DFT results

MnNi<sub>7</sub> [Fm-3m, cubic]
functional: MEAM (force field)
lowest zone-center optical phonon frequency (negative if imaginary): 155.7 1/cm

MgGeZn<sub>2</sub>O<sub>4</sub> [Pmm2, orthorhombic]
functional: HSE06 hybrid DFT
length of lattice vector a: 3.296 Å
lattice parameter b: 6.916 Å
c-axis lattice parameter: 4.736 Å
mass density: 4.487 g/cm³
average nearest-neighbor distance: 1.976 Å
average distance between O and its 4 nearest neighbours: 1.995 Å